{"formula": "ferroelectric LiNbO3", "sg": "R3c", "case": "+1% biaxial strain in the (11-20) plane, other dimensions held", "xc": "GW (G₀W₀@HSE06)", "calculated band-gap energy [eV]": 5.70, "measured": "unstrained LiNbO3 (R3c): optical gap 3.8 eV (optical absorption)"}
{"formula": "Cu2B2SSe3", "sg": "C2", "xc": "HSE06", "calculated band-gap energy [eV]": 2.39}